Simulation summary

## pristine W(110), reaction Mo(NtBu)2(NMe2)2 → Mo(NtBu)(NMe2)2* + NtBu* (Mo(NtBu)2(NMe2)2 = bis(tert-butylimido)bis(dimethylamido)molybdenum) at a full inhibitor layer of butanethiol (bound by BuSH → C4H9S* + ½ H2; 6.1 per nm²), less one molecule per cell,, at a gas pressure of 10 Pa, in a 1.48 nm² simulation cell
transition-state theory on rev-vdW-DF2//r2SCAN+rVV10 results
remark: not checked against measurements; a surface atom is drawn up, over an unknown barrier; from a constrained structure, not a true saddle; its electronic state is in doubt; the reference layer relaxed to a lower form; with estimated vibrations
log10 of the forward rate constant from the adsorbed state (s⁻¹) at 250 °C: -66.3

## TiN (100), bare, bis(ethylcyclopentadienyl)ruthenium adsorbed on a full inhibitor layer of 1,3-diisopropylimidazol-2-ylidene (bound by IiPr → C9H15N2* + ½ H2; 1.7 per nm²), less one molecule per cell,, 1.78 nm² surface unit cell
r2SCAN+rVV10 results
remark: not checked against measurements; its electronic state is in doubt
molecular adsorption energy (negative if bound): -1.18 eV

## bare amorphous Al2O3 surface, reaction HfCl4 → HfCl3* + Cl* at a full inhibitor layer of aniline (bound by aniline → C6H6N* + H*; 2.7 per nm²), at a gas pressure of 10 Pa, in a 1.11 nm² simulation cell
transition-state theory on ωB97M-V//r2SCAN+rVV10 results
remark: not checked against measurements; one patch of a glass that a learned potential made; other bonds change too; the product can fall back, so it assumes a further step that takes 1 s; with estimated vibrations
lg(r_net / s⁻¹) per site, competing pathways excluded, T = 150 °C: -7.6
lg(r_net / s⁻¹) per site, competing pathways excluded, T = 250 °C: -6.6
lg(r_net / s⁻¹) per site, competing pathways excluded, T = 350 °C: -7.7

## bare Ru(0001), H2O adsorbed on a full inhibitor layer of chlorotrimethylsilane (bound by SiMe3Cl → SiC3H8Cl* + ½ H2; 2.5 per nm²), 1.57 nm² cell
r2SCAN+rVV10 results
remark: includes a rearrangement of the surface; some of the layer's molecules broke further as it was packed
shortest O–Ru distance between the molecule and the surface (O in the molecule, Ru in the surface): 2.25 angstrom
shortest H–Cl distance between the molecule and the surface (H in the molecule, Cl in the surface): 2.26 angstrom
Bader net charge of the adsorbate: 0.02 e